Simulation summary

| compound | case | method | remark | nuclear quadrupole coupling constant C_Q of ¹⁷O [MHz] |
|---|---|---|---|---|
| low-density amorphous InGaZnO₄ (5.53 g/cm³) | O atom (bonded to 1 Ga and 2 Zn; 2.78 Å from the defect) at interstitial H (charge -1; as H on metal; nearest metals In at 1.7 Å, Ga at 2.9 Å, In at 2.9 Å, Ga at 3.4 Å and Ga at 3.5 Å) | HSE06 on r2SCAN geometries | such values missed their lab check; a learned potential made the glass; usually not the lowest form at this charge; includes a lasting rearrangement of the glass | 6.01 |